Calculated properties

Q: What does HSE06+D3(BJ) give for triclinic As1 Br1 Cl2 (space group P1, no. 1)?
A: The volume is 31.5 Å³/atom.

Q: What does r2SCAN meta-GGA give for CuPt-ordered GaAs0.5Sb0.5 (space group R3m, no. 160) ((0001) biaxial strain, ε = -1.5%)?
A: The density of states within about 0.2 eV of the Fermi level is 0.011 states/eV per atom, the energy relative to the unstrained cell is 5.198 meV/atom and the mean in-plane stress, positive in tension is -2.214 GPa.

Q: What does DFT (PBEsol) give for hexagonal Ge2 P1 Ta6 (space group P-62m, no. 189) (remark: without LO-TO splitting)?
A: The highest zone-center phonon is 458 cm-1.

Task: estimate the TASK result for trigonal Nb1 P2 Sb2 Ti3 (space group P3m1, no. 156) ([0001] axis strained uniaxially by -1.5%).
Answer: density of states within about 0.2 eV of the Fermi level 0.375 states/eV per atom